Simulation summary

Q: What does HSE06 on r2SCAN+rVV10 geometries give for antipolar orthorhombic (Pbca) ZrO2 with Sr on 6.25% of the cation sites and compensating vacancies on 3.12% of the O sites (clamped to the polar phase's (001) plane at +2% biaxial strain, in its own lowest orientation, one quasi-random Zr30Sr2O62 cell) (remark: not checked against measurements)?
A: The energy relative to the polar Pca21 film is -21.9 meV per formula unit.

Q: What does optB88-vdW on rev-vdW-DF2 geometries give for an ordered monolayer of the carboxylic acid C7HF5O2 (R-COOH → RCOO* + ½ H2, R = pentafluorophenyl) on uncoated NiAl(110) substrate (1-molecule cell, 2.89 molecules/nm²) (remark: not checked against measurements; noisy by about 0.05 eV)?
A: The work function of the uncoated surface is 4.90 eV.

Task: estimate the r2SCAN on HSE06 geometries result for N on O's site next to Zr on Hf's site in monoclinic HfO2 [P21/c] (charge 0, spin 1/2, on the O site with 3 Hf at a mean 2.08 Å, about C1 symmetry, nucleus: O with 3 Hf at 2.14 to 2.26 Å and 1 Zr at 2.25 Å, 2.97 Å from the atom with the most spin) (remark: this charge is never the stable one; in a test radical the isotropic part was over 25% off the all-electron value).
Answer: isotropic ¹⁷O hyperfine coupling a -5.51 MHz and axial ¹⁷O hyperfine coupling b (A∥ = a + 2b) -2.77 MHz

Q: What does ωB97M-V//ωB97X-D3(BJ) give for the gas-phase dissociation CoCp(NCMe)⁺ (rearranged) → Co(NCMe)⁺ + Cp (NCMe: acetonitrile) (remark: not checked against measurements)?
A: The dissociation energy at 0 K is 3.44 eV.

Q: What does r²SCAN give for Pd at the (20-21)[1-210] symmetric tilt grain boundary in hcp Ru (one solute atom per 0.72 nm²) (remark: only its sign was checked against measurements; the host has moments that may be an artifact)?
A: The Rice-Wang change in the work of separation per solute atom (negative if embrittling) (solute at its most stable site on either fracture surface) is -0.55 eV and the change in the work of separation per area (solute at its most stable site on either fracture surface) is -0.12 J/m².

Task: estimate the PBEsol ΔSCF on HSE06 geometries result for an O atom (bonded to 1 C at 1.47 Å and 1 Si at 1.65 Å with an angle of 128°; 5.0 Å from the defect's centre; 1.2 Å into the amorphous SiO2 from the interface) at an O vacancy (charge 0; 0.3 Å into the amorphous SiO2 from the interface) in a stack of SiO2 on a 4H-SiC(1-100) substrate (remark: atoms' shifts narrowly missed their lab check; one small model of the interface).
Answer: core-level O 1s binding-energy shift (relative to the mean line inside the amorphous SiO2 without the defect) -0.28 eV, initial-state part of the O 1s shift (relative to the mean line inside the amorphous SiO2 without the defect) 0.64 eV and final-state (screening) part of the O 1s shift (relative to the mean line inside the amorphous SiO2 without the defect) -0.92 eV

Q: What does r²SCAN give for interstitial H paired with Ni substituting for Cu in Cu [Fm-3m, no. 225] (periodic simulation cell of 108 sites) (remark: not checked against measurements)?
A: The binding energy (of the most stable configuration found, positive if they attract) is 0.188 eV.

Q: What does r2SCAN with HSE06 band edges give for a manganese interstitial defect in cubic Y2O3 [Ia-3, no. 206] (remark: a lower state may be missing; an unsure finite-size correction)?
A: The zero phonon line (electron capture at charge +3) is 3.74 eV, the relaxation energy (electron capture at charge +3) is 1.82 eV and the emission width at 300 K (electron capture at charge +3) is 0.84 eV.

Task: estimate the r2SCAN molecular dynamics result for the recoil ejection of H from the surface of Si(110), with one H on each top Si atom, then modified (added HF: 1.6 per nm²) (kick along the outward normal to the H atom, which has 1 H-Si bond to the surface and lies 0.71 Å below the highest atom, 1.25 nm² cell at 0 K) (remark: this method missed its lab check on differences between elements' cohesive energies).
Answer: threshold recoil energy 4.32 eV and ratio of the threshold recoil energy to the frozen-atom removal energy 1.11

Task: estimate the r²SCAN result for zinc blende AlN with Zn on 4.17% of the cation sites and Sn on 4.17% of the cation sites (stress-free, one quasi-random Al44Zn2Sn2N48 cell) (remark: not checked against measurements).
Answer: energy relative to the wurtzite phase 51.1 meV per formula unit

Task: estimate the BEEF-vdW on rev-vdW-DF2 geometries result for an ordered monolayer of the phosphonic acid C8H19O3P (R-PO(OH)2 → RPO3* + H2, R = octyl) on bare Al(111) (3.63 molecules per nm², 1 per cell) (remark: not checked against measurements; a thicker slab binds a little more weakly).
Answer: reaction energy per molecule (from the uncoated surface and the gas, negative if favourable) -3.58 eV

Task: estimate the RPBE on r2SCAN geometries result for an extra Be atom in amorphous W4N (relaxed from the largest voids, mean over sites) (remark: not checked against measurements; a learned potential made the glass; the glass settled further at some sites).
Answer: solution energy (against bulk Be) -0.29 eV

Q: What does LAK on r2SCAN geometries give for an O atom (bonded to 3 Ga; to 4 Ga without the defect; 3.92 Å from the defect) at interstitial H (charge -1; as H on metal; nearest metals Ga at 1.6 Å, Ga at 1.9 Å, Ga at 2.9 Å, Ga at 3.0 Å and Ga at 3.4 Å) in glassy Ga2O3 (remark: such values missed their lab check; a learned potential made the glass; usually not the lowest form at this charge; includes a lasting rearrangement of the glass; the sign means little, as η is near 1)?
A: The quadrupole coupling C_Q of ¹⁷O is 3.59 MHz.

Q: What does PBE0-D3(BJ) on r2SCAN+rVV10 geometries give for the reaction Mg-O + HF → Mg-F + H-O of one molecule with one Mg-O bond in MgAl2O4 with an amorphous structure (a single bond of length 1.96 Å selected for low TS energy, target Mg bound to 5 O, departing O bound to 2 Al plus 1 Mg at 109° and 133° from the bond) (remark: a learned potential made the glass; the attacked bond doesn't fully break)?
A: The theoretical gap of the cell at Γ (at the transition state) is 6.10 eV and the theoretical gap of the cell at Γ (in the product) is 5.88 eV.

Q: What does LAK on r2SCAN geometries give for an O atom (bonded to 4 Zn; 3.29 Å from the defect) at an O vacancy (charge 0; the missing O was bonded to 1 Ga and 3 Zn; nearest metals Zn at 1.7 Å, Zn at 1.7 Å, Zn at 1.9 Å, Ga at 2.1 Å and Ga at 3.3 Å) in amorphous In-Ga-Zn oxide (In:Ga:Zn = 1:3:6) (remark: such values missed their lab check; a learned potential made the glass)?
A: The quadrupole coupling C_Q of ¹⁷O is 3.26 MHz.

Q: What does r²SCAN give for a pair made of a beryllium interstitial defect and a substitutional cadmium impurity at the gallium site in Ga1 N1 (charge +1, atom: Cd with 4 N at 2.17 to 2.30 Å, part of the defect)?
A: The Bader charge of Cd (ground state) is 1.01 e.

Q: What does r2SCAN ΔSCF on r2SCAN+rVV10 geometries give for an O atom (in C2H4O; bonded to C, and to Si of the surface) of reacted MeCHO (turned into C3H7O (with CH3 from the slab, on Si)) on a-SiO2 with 2.1 OSiMe3/nm² and 2.1 OH/nm² (adsorption density 0.69 nm⁻²) (remark: not checked against measurements; one small patch, and a learned potential made the glass; the surface is metastable, as it has a lower form; other products may be lower)?
A: The core-level O 1s binding-energy shift (relative to O bonded to C in gaseous MeCHO) is -1.88 eV, the initial-state part of the O 1s shift (relative to O bonded to C in gaseous MeCHO) is -0.59 eV and the final-state (screening) part of the O 1s shift (relative to O bonded to C in gaseous MeCHO) is -1.29 eV.

Q: What does DFT-LDA give for vacancy-compensated Sc-doped Pca2₁ Hf0.25Zr0.75O2, Sc on 12.5% of cation sites and vacancies on 3.12% of O sites (at zero stress, single quasirandom Zr21Hf7Sc4O62 supercell without domain walls, tensor axes: 1 long axis, 3 along P (P = 0 in fluorite)) (remark: not checked against measurements; the polar phase is strongly distorted)?
A: The elastic constant C44 is 64 GPa, the elastic constant C55 is 54 GPa and the elastic constant C66 is 87 GPa.

Q: What does r²SCAN give for an O atom (bonded to 4 In; 2.63 Å from the defect) at an O vacancy holding one H (charge -1; as H on metal; the missing O was bonded to 3 In; nearest metals In at 1.8 Å, In at 2.1 Å, In at 2.4 Å, In at 3.4 Å and In at 3.6 Å) in In-Zn-O in the amorphous phase (In:Zn at. ratio 5:1) (remark: not checked against measurements; a learned potential made the glass; it may ionize in a larger cell; metals trap two of the electrons, and in HSE06 such forms are almost never as stable as charge +1; without the cell's charged background, about 0.2 eV higher per unit of positive charge; with the core hole its sign may differ)?
A: The initial-state O 1s binding-energy shift (relative to its element's mean in the defect-free film) is -0.27 eV and the initial-state O 1s binding-energy shift (relative to the same atom without the defect) is 0.04 eV.

Q: What does r2SCAN+rVV10//rev-vdW-DF2 give for Ni(CO)4 on δ-Ni2Si(100) in the b < a < c setting, Ni-terminated, precovered with CO (3.8 nm⁻²) (lateral cell area: 1.05 nm²) (remark: the same calculation in rev-vdW-DF2 missed its lab check on clean surfaces; the layer rearranges into a higher form than its reference, and a lower one may exist; it may split as it lands; an adsorbed state may be short-lived)?
A: The change in adsorption energy from the clean surface (positive if weaker) is 0.36 eV.

Task: estimate the r2SCAN+rVV10 result for a surface Si atom (bonded to 2 Si and 4 Ti, and to Si of the adsorbate; 0.1 Å below the adsorbate-free surface's top heavy atom; one of 2 alike) beside reacted SiI4 (split into Si (on Si and Ti) and 4 × I (on Ti)) on bare (001) surface of C54-TiSi2 (adsorption density 0.64 nm⁻²) (remark: the thin slab distorts; the surface is metastable, as it has a lower form; other products may be lower).
Answer: shortest bond length Si-Si 2.49 Å, longest bond length Si-Si 2.58 Å, shortest bond length Si-Ti 2.54 Å, longest bond length Si-Ti 2.80 Å and bond length Si-Si (to the adsorbate) 2.29 Å

Task: estimate the r²SCAN result for P on Si's site next to Ti on Hf's site in HfSiO4 [I41/amd] (charge +1) (remark: such values missed their lab check).
Answer: initial-state O 1s binding-energy shift from the perfect crystal (mean over 2 atoms 1.3 Å from the defect's centre) 1.06 eV, initial-state O 1s binding-energy shift from the perfect crystal (mean over 2 atoms 2.2 Å from the defect's centre) 0.49 eV, initial-state O 1s binding-energy shift from the perfect crystal (mean over 2 atoms 2.7 Å from the defect's centre) 0.57 eV, initial-state O 1s binding-energy shift from the perfect crystal (mean over 2 atoms 2.8 Å from the defect's centre) 1.17 eV, initial-state O 1s binding-energy shift from the perfect crystal (mean over 2 atoms 3.5 Å from the defect's centre) 0.52 eV and initial-state Si 2p binding-energy shift from the perfect crystal (one atom 4.4 Å from the defect's centre) 0.29 eV

Task: estimate the rev-vdW-DF2 result for a SnSSe monolayer on a GaSe monolayer in AbbA CbA stacking, with SnSSe ordered Se-Sn-S from the bottom (stacking order: bottom → top, anions: uppercase, in-plane lattices: strained to match) (remark: not checked against measurements).
Answer: electrostatic potential step (vacuum above minus below) -405.7 mV, interlayer shear mode of rigid layers 15.5 cm-1 and interlayer breathing mode of rigid layers 26.3 cm-1

Q: What does r2SCAN+rVV10 on rev-vdW-DF2 geometries give for an ordered monolayer of the carboxylic acid C12H24O3 (R-COOH → RCOO* + ½ H2, R = 11-hydroxyundecyl) on clean Ag(111) (2-molecule cell, 5.56 molecules/nm²) (remark: not checked against measurements)?
A: The reaction energy per molecule (from the uncoated surface and the gas, negative if favourable) is -1.54 eV and the work function of the uncoated surface is 4.53 eV.